First-principles data

Pb2SnS2Se (I4/mmm), -0.75% biaxial strain in the (001) plane
functional: PBEsol
perpendicular strain ε_⊥ along the (001) normal: 0.154 %

tetragonal HfSiC2 (P-4m2), -2% biaxial strain in the (001) plane
functional: r²SCAN
perpendicular strain ε_⊥ along the (001) normal: 1.711 %

BaCu2S2 (I4/mmm), +1.5% biaxial strain in the (001) plane
functional: PBEsol
remark: doubtful
perpendicular strain ε_⊥ along the (001) normal: -1.074 %

rutile-type iridium oxide, -2.4% biaxial strain in the (001) plane
functional: PBEsol
perpendicular strain ε_⊥ along the (001) normal: 1.517 %